Simulation summary

## hcp Ru(10-10) with an ordered adlayer of one O atom per primitive surface cell, cut with its top layer 0.78 Å above the next, primitive surface cell
LAK + Boltzmann transport results
remark: the same calculation in r2SCAN missed its lab check; the layer's order was imposed; the layer has no moiré or disorder to scatter from
diffuseness 1 - p of electron scattering (share of drift momentum lost, 0 if specular): 0.464
added resistivity times thickness per surface of a thick film (averaged over current directions): 3.14 μΩ cm nm
added resistivity times thickness per surface of a thick film (current along [1-210]): 3.55 μΩ cm nm
added resistivity times thickness per surface of a thick film (current along [0001]): 2.71 μΩ cm nm

## C40 TaSi2(0001) with a flat, clean surface, p(1×1) cell
PBEsol + Boltzmann transport results
remark: the same calculation in r2SCAN missed its lab check on pure metals
diffuseness 1 - p of electron scattering (share of drift momentum lost, 0 if specular): 0.132
added resistivity times thickness per surface of a thick film (averaged over current directions): 3.61 μΩ cm nm
added resistivity times thickness per surface of a thick film (current along the less resistive of two perpendicular surface axes): 3.58 μΩ cm nm
added resistivity times thickness per surface of a thick film (current along the more resistive of two perpendicular surface axes): 3.63 μΩ cm nm
diffuseness 1 - p of electron scattering (share of drift momentum lost, 0 if specular) (before relaxation): 0.125
added resistivity times thickness per surface of a thick film (if it were fully diffuse): 27.33 μΩ cm nm

## clean, flat face-centered cubic Ir(110) surface, surface area per cell: 125 Å²
LAK + Boltzmann transport results
remark: the same calculation in r2SCAN missed its lab check
diffuseness 1 - p of electron scattering (share of drift momentum lost, 0 if specular): 0.484
added resistivity times thickness per surface of a thick film (averaged over current directions): 3.43 μΩ cm nm
added resistivity times thickness per surface of a thick film (current along [1-10]): 2.34 μΩ cm nm
added resistivity times thickness per surface of a thick film (current along [001]): 4.51 μΩ cm nm
diffuseness 1 - p of electron scattering (share of drift momentum lost, 0 if specular) (before relaxation): 0.468
added resistivity times thickness per surface of a thick film (if it were fully diffuse): 7.09 μΩ cm nm

## Y-terminated D019 Al3Y(10-10) with a flat, clean surface, slab cut with (Al) as the second layer, 0.24 Å beneath the top one, primitive surface mesh
LAK + Boltzmann transport results
remark: the same calculation in r2SCAN missed its lab check on pure metals
diffuseness 1 - p of electron scattering (share of drift momentum lost, 0 if specular): 0.177
added resistivity times thickness per surface of a thick film (averaged over current directions): 4.96 μΩ cm nm
added resistivity times thickness per surface of a thick film (current along [0001]): 1.72 μΩ cm nm
added resistivity times thickness per surface of a thick film (current along [1-210]): 8.21 μΩ cm nm
diffuseness 1 - p of electron scattering (share of drift momentum lost, 0 if specular) (before relaxation): 0.192
added resistivity times thickness per surface of a thick film (if it were fully diffuse): 28.05 μΩ cm nm

## ideal flat Al-terminated Pt$_{2}$Al$_{3}$(0001) surface of the P-3m1 phase, free of adsorbates, slab cut with (Pt) as the second layer, 0.97 Å beneath the top one, primitive surface mesh
PBEsol + SOC + Boltzmann transport results
remark: the same calculation in r2SCAN missed its lab check on pure metals
diffuseness 1 - p of electron scattering (share of drift momentum lost, 0 if specular): 0.046
added resistivity times thickness per surface of a thick film: 0.95 μΩ cm nm
diffuseness 1 - p of electron scattering (share of drift momentum lost, 0 if specular) (before relaxation): 0.046
added resistivity times thickness per surface of a thick film (if it were fully diffuse): 20.87 μΩ cm nm

## atomic chlorine on cubic fluorite CoSi$_{2}$(110) at a coverage of one adatom per cell, surface area per cell: 120 Å²
LAK + Boltzmann transport results
remark: the same calculation in r2SCAN missed its lab check on pure metals; the bare face reconstructs in this cell
diffuseness 1 - p of electron scattering (share of drift momentum lost, 0 if specular): 0.531
added resistivity times thickness per surface of a thick film (averaged over current directions): 9.34 μΩ cm nm
added resistivity times thickness per surface of a thick film (current along [1-10]): 8.01 μΩ cm nm
added resistivity times thickness per surface of a thick film (current along [001]): 10.72 μΩ cm nm
diffuse-scattering cross-section per defect: 28.2 Å²
rise in resistivity times thickness over the clean surface's, scaled to one defect per nm²: 4.95 μΩ cm nm

## hcp Ru(0001) with a thin melt-quenched SiO$_{2}$ overlayer, layer with 38 atoms nm⁻², mean of 2 structures, cell cross-section 101 Å²
LAK + Boltzmann transport results
remark: the same calculation in r2SCAN missed its lab check; a learned potential made the layer
diffuseness 1 - p of electron scattering (share of drift momentum lost, 0 if specular): 0.496
added resistivity times thickness per surface of a thick film: 3.56 μΩ cm nm

## clean, step-free C40 VSi$_{2}$(10-10) surface terminated by V, slab cut with (Si) as the second layer, 0.64 Å beneath the top one, primitive surface mesh
LAK + Boltzmann transport results
remark: the same calculation in r2SCAN missed its lab check on pure metals
diffuseness 1 - p of electron scattering (share of drift momentum lost, 0 if specular): 0.427
added resistivity times thickness per surface of a thick film (averaged over current directions): 12.51 μΩ cm nm
added resistivity times thickness per surface of a thick film (current along [1-210]): 15.16 μΩ cm nm
added resistivity times thickness per surface of a thick film (current along [0001]): 9.86 μΩ cm nm
diffuseness 1 - p of electron scattering (share of drift momentum lost, 0 if specular) (before relaxation): 0.428
added resistivity times thickness per surface of a thick film (if it were fully diffuse): 29.31 μΩ cm nm